DFT results

Formula, Symmetry, Case, Functional, Remark, Result
ordered CdS₀.₅Se₀.₅, P3m1, "(112̄0) face, slab thickness = 6.3 Å", GGA-PBEsol, -, mean nearest-neighbour (NN) spacing 2.508 Å; z_max − z_min of the slab's atomic positions 4.671 Å; shortest interatomic distance d_min 2.448 Å
BaPI, Cc, "(010) surface, 5.1 Å film", GGA-PBE, "doubtful: the cells may differ in a second way, such as a distortion that only some of them made, so their differences needn't come from the stated change", mean nearest-neighbour (NN) spacing 2.816 Å; z_max − z_min of the slab's atomic positions 4.192 Å; shortest interatomic distance d_min 2.567 Å
2H-LaBr2, P63/mmc, "sheet, 1 layer", PBE+D3(BJ), -, mean nearest-neighbour (NN) spacing 3.042 Å; out-of-plane distance between the outermost atoms 3.856 Å; lattice constant a 4.076 Å
ordered ZnS₀.₈Te₀.₂, I4̄m2, "(100) face, slab thickness = 5.9 Å", r²SCAN, -, mean nearest-neighbour (NN) spacing 2.318 Å; z_max − z_min of the slab's atomic positions 4.700 Å; shortest interatomic distance d_min 2.272 Å
VAuZn₂, P4/mmm, "(110) face, slab thickness = 3.9 Å", GGA-PBEsol, -, mean nearest-neighbour (NN) spacing 2.566 Å; z_max − z_min of the slab's atomic positions 2.540 Å; shortest interatomic distance d_min 2.384 Å
CoPI, Pca2₁, "freestanding sheet, 2-layer stack", rev-vdW-DF2, "doubtful: the cells may differ in a second way, such as a distortion that only some of them made, so their differences needn't come from the stated change", mean nearest-neighbour (NN) spacing 2.243 Å; average interlayer distance d 8.460 Å
ordered Hf₀.₅Zr₀.₅O₂, P2₁/m, "(010) face, slab thickness = 5.4 Å", GGA-PBE, -, mean nearest-neighbour (NN) spacing 2.066 Å; z_max − z_min of the slab's atomic positions 4.820 Å; shortest interatomic distance d_min 1.993 Å
ordered Zr₀.₂₅Ti₀.₇₅N, P4/mmm, "(110) face, slab thickness = 4.3 Å", GGA-PBEsol, -, mean nearest-neighbour (NN) spacing 2.077 Å; z_max − z_min of the slab's atomic positions 2.225 Å; shortest interatomic distance d_min 2.040 Å
PtPdGe₂, Pmc2₁, "(010) face, slab thickness = 6.2 Å", GGA-PBEsol, -, mean nearest-neighbour (NN) spacing 2.447 Å; z_max − z_min of the slab's atomic positions 4.721 Å; shortest interatomic distance d_min 2.408 Å
CaMg₂Sb₂, P3̄m1, "(0001) face, slab thickness = 7.5 Å", GGA-PBEsol, -, mean nearest-neighbour (NN) spacing 2.856 Å; z_max − z_min of the slab's atomic positions 5.012 Å; shortest interatomic distance d_min 2.750 Å
Sb2O3, Pccn, "(001) surface, 8.1 Å film", GGA-PBEsol, -, mean nearest-neighbour (NN) spacing 2.005 Å; z_max − z_min of the slab's atomic positions 7.984 Å; shortest interatomic distance d_min 1.965 Å
AuCuSn₂, P3̄m1, "(112̄0) face, slab thickness = 8.5 Å", GGA-PBEsol, -, mean nearest-neighbour (NN) spacing 2.652 Å; z_max − z_min of the slab's atomic positions 6.364 Å; shortest interatomic distance d_min 2.625 Å